DFT results

monoclinic NaNiO2 (sodium nickel dioxide) in P21/c, double counting: following, kelvin: 600 / PBEsol+DMFT at 600 K / magnetic ions' share of the states at the poorer edge of that gap: 0.0 %
BiCoO(AsO4) in P-1 / PBEsol+DMFT at 600 K / magnetic ions' share of the states at the poorer edge of that gap: 7 %
rhombohedral FeAlO2 in R-3m, double counting: following, kelvin: 600 / PBEsol+DMFT at 600 K / magnetic ions' share of the states at the poorer edge of that gap: 84 %
trigonal MnRuBr6 in P312, double counting: following, kelvin: 600 / PBEsol+DMFT at 600 K / magnetic ions' share of the states at the poorer edge of that gap: 0.0 %
tetragonal Cu2CoGeS4 (copper cobalt germanium sulfide) in I-42m / PBEsol+DMFT at 600 K / magnetic ions' share of the states at the poorer edge of that gap: 31 %
monoclinic Li4CoPtO6 in C2, double counting: following, kelvin: 600 / PBEsol+DMFT at 600 K / magnetic ions' share of the states at the poorer edge of that gap: 0.0 %
rhombohedral MnTcO3 in R3c, double counting: following, kelvin: 600 / PBEsol+DMFT at 600 K / magnetic ions' share of the states at the poorer edge of that gap: 66 %
La2NiRhO6 in P21/c, double counting: following, kelvin: 600 / PBEsol+DMFT at 600 K / magnetic ions' share of the states at the poorer edge of that gap: 63 %